Simulation summary

r²SCAN with HSE06 band edges predicts that N(O) in barium hydroxybromide (Ba(OH)Br) (Pnma, orthorhombic) has a photoluminescence linewidth at 300 K for recombination of a valence-band hole with the defect in charge state -1 of 0.58 eV. DFT-r2SCAN gives neutral V(Se) in La₄O₄Se₃ (Amm2, orthorhombic) (site 4c at 0.35 0 0.36, Se-rich) a defect formation energy of 0.7 eV. r²SCAN+rVV10 with HSE06 band edges gives Y on Cd's site in AgCd2InSe4 (I-42m) (in the growth that favours it most) an E_form at the VBM (q = +1) of 0.28 eV and an E_form at the VBM (q = 0) of 1.47 eV. DFT-r2SCAN predicts that Al(C)–Mg(C) in diamond (carbon) has an association energy ((Al(C)–Mg(C))⁺¹ from Al(C)⁰ + Mg(C)⁺¹, > 0 is attractive) of 3.61 eV, an association energy ((Al(C)–Mg(C))⁰ from Al(C)⁻¹ + Mg(C)⁺¹, > 0 is attractive) of 3.85 eV and an association energy ((Al(C)–Mg(C))⁻¹ from Al(C)⁻¹ + Mg(C)⁰, > 0 is attractive) of 3.58 eV. DFT-r2SCAN gives a (0 0 1)-oriented surface of Fe₂Hf₃Si₃ (Cmcm, orthorhombic) (HfSi termination above Hf and, on the other side, Hf termination above Fe) an average surface energy of 2.36 J m-2 and a half the trace of the mean surface stress tensor (tensile positive) of 1.2 N/m. DFT-HSE06 predicts that S vacancy in SrLaAuSe2S (Cmcm) (remark: further charges may be stable) has a (+2/0) level relative to the valence band maximum of 0.56 eV, a (+2/0) level's depth below the conduction band minimum of 1.53 eV, a (0/−2) level relative to the valence band maximum of 2.01 eV and a (0/−2) level's depth below the conduction band minimum of 0.08 eV. r²SCAN with HSE06 band edges gives V(Cd) in ordered AgCd₀.₅Zn₁.₅GaS₄ (P1, triclinic) (in the growth that favours it most) (remark: further charges may be stable) an E_form at the VBM (q = +2) of 1.58 eV, an E_form at the VBM (q = 0) of 2.41 eV, an E_form at the VBM (q = -1) of 2.82 eV and an E_form at the VBM (q = -2) of 3.87 eV. r²SCAN with HSE06 band edges gives Zr(Lu) in WLu₆O₁₂ (R3̄, rhombohedral) (in the growth that favours it most) (remark: further charges may be stable) an E_form at the VBM (q = +1) of -3.20 eV and an E_form at the VBM (q = 0) of 0.01 eV.